Q: What does transition-state theory on HSE06-D3(BJ)//r²SCAN+rVV10 give for the reaction O-H* + InMe3 → O-InMe2* + CH4 (InMe3 = trimethylindium) at a full inhibitor layer of aniline (bound by aniline + OH* → C6H6N* + H2O; 4.2 per nm²) on non-crystalline HfO2 with 6.7 surface OH groups per square nanometer (surface cell area 1.19 nm², p = 10 Pa) (remark: not checked against measurements; one patch of a glass that a learned potential made; with estimated vibrations)?
A: The Arrhenius activation energy of the reaction from the adsorbed state at 250 °C is 1.50 eV, the log10 of the forward rate constant from the adsorbed state (s⁻¹) at 250 °C is -5.2, the log10(k_−1/s⁻¹) for the reverse step at 250 °C is -6.9 and the log10 of the reactive uptake coefficient at 250 °C is -16.1.

Q: What does transition-state theory on optB88-vdW//r²SCAN+rVV10 give for the reaction [C8H18O3P]* + Mo(CO)6 → [C8H18O3P]Mo(CO)5* + CO at a full inhibitor layer of octylphosphonic acid (bound by OctPO3H2 → PC8H18O3* + ½ H2; 5.0 per nm²), less one molecule per cell, on clean TiN (100) facet (surface cell area 1.78 nm², p = 10 Pa) (remark: not checked against measurements; from a constrained structure, not a true saddle; the final products' energy is unknown; with estimated vibrations)?
A: The log10 of the site-normalized net reaction rate in s⁻¹ at 150 °C, with competing channels neglected is -38.0, the log10 of the site-normalized net reaction rate in s⁻¹ at 250 °C, with competing channels neglected is -31.1 and the log10 of the site-normalized net reaction rate in s⁻¹ at 350 °C, with competing channels neglected is -26.4.

Q: What does transition-state theory on r²SCAN+rVV10 give for the reaction C4H10O3P* + H2O → BuPO3H2 + OH* at a full inhibitor layer of butylphosphonic acid (bound by BuPO3H2 → PC4H10O3* + ½ H2; 4.8 per nm²) on clean Pt(111) (surface cell area 1.67 nm², p = 10 Pa) (remark: this method missed its lab check on layers' densities and losses; other bonds change too)?
A: The Arrhenius desorption energy E_des of the gaseous product, T = 250 °C is 1.71 eV, the log10(ν_des / s⁻¹) of the gaseous product at 250 °C is 20.7 and the lg(k_des/s⁻¹) for gaseous product desorption, T = 250 °C is 4.3.

Q: What does transition-state theory on ωB97M-V//r²SCAN+rVV10 (no better than guessing on published processes) give for the initial uptake of B2H6 with no inhibitor on Si0.5Ge0.5(100)-(2×1), with one H on each dimer atom versus amorphous SiO2 with 4.1 OH per nm² (precursor at 10 Pa) (remark: r2SCAN+rVV10 missed its lab check on sticking probabilities; first steps on ideal surfaces, not a film's selectivity; one patch of a glass that a learned potential made; the slab has a lower form; this approach missed its lab check on selectivity; uptake on H-terminated SiGe may be too low)?
A: The base-10 logarithm of the uptake rate on H-passivated SiGe divided by that on SiO2 at 400 °C is -3.3, the base-10 logarithm of the uptake rate on H-passivated SiGe divided by that on SiO2 at 500 °C is -2.7 and the base-10 logarithm of the uptake rate on H-passivated SiGe divided by that on SiO2 at 600 °C is -2.2.

Task: estimate the transition-state theory on r²SCAN+rVV10 result for tetrakis(dimethylamido)hafnium adsorbed on a full inhibitor layer of butanoic acid (bound by nPrCOOH → C4H7O2* + ½ H2; 6.1 per nm²), less one molecule per cell, on bare Cu(111) (1.48 nm² cell, gas at 10 Pa) (remark: not checked against measurements; with estimated vibrations).
Answer: log10(equilibrium coverage) of the molecularly adsorbed species at 250 °C, as a fraction of sites and with reactions neglected -10.1

Task: estimate the r²SCAN+rVV10 result for bis(ethylcyclopentadienyl)ruthenium adsorbed on a full inhibitor layer of (3-aminopropyl)triethoxysilane (bound by APTES → SiC9H22NO3* + ½ H2; 1.3 per nm²), less one molecule per cell, on clean Ru(0001) (slab cell with a surface area of 1.57 nm²).
Answer: closest C···Ru contact, C of the molecule to Ru of the surface 2.17 angstrom, closest Ru···Ru contact between the adsorbed molecule and the surface 2.48 angstrom, height of the precursor Ru atom above the topmost heavy atom of the undisturbed layer -4.2 angstrom and total Bader charge of the adsorbed molecule -0.65 e

Q: What does transition-state theory on HSE06-D3(BJ)//r²SCAN+rVV10 give for the reaction MoH2(C5H5)* + H2 → MoH3(C5H5)* + H* (with that H on an atom that held the fragment) on amorphous Al2O3 with 7.2 OH per nm², carrying the product of O-H* + MoCp2H2 → O-MoH2(C5H5)* + CpH (surface cell area 1.11 nm², p = 10 Pa) (remark: not checked against measurements; one patch of a glass that a learned potential made; the product can fall back, so it assumes a further step that takes 1 s; the slab has a lower form)?
A: The log10 of the site-normalized net reaction rate in s⁻¹ at 150 °C, with competing channels neglected is -16.8, the log10 of the site-normalized net reaction rate in s⁻¹ at 250 °C, with competing channels neglected is -15.6, the log10 of the site-normalized net reaction rate in s⁻¹ at 350 °C, with competing channels neglected is -14.8 and the log10 of the site-normalized net reaction rate in s⁻¹ at 450 °C, with competing channels neglected is -14.2.

Task: estimate the transition-state theory on r²SCAN+rVV10 result for the reaction MoO2Cl2 → MoO2Cl2* (between the inhibitors) at a full inhibitor layer of butanethiol (bound by BuSH → C4H9S* + ½ H2; 6.1 per nm²), less one molecule per cell, on clean W(110) (surface cell area 1.48 nm², p = 10 Pa) (remark: not checked against measurements; from a constrained structure, not a true saddle; the inhibitors move aside, over an unknown barrier; the reference layer relaxed to a lower form; the top may be a constrained point on the way into the layer; with estimated vibrations).
Answer: log10(k_−1/s⁻¹) for the reverse step at 400 °C -14.4 and log10 of the reactive uptake coefficient at 400 °C 0.0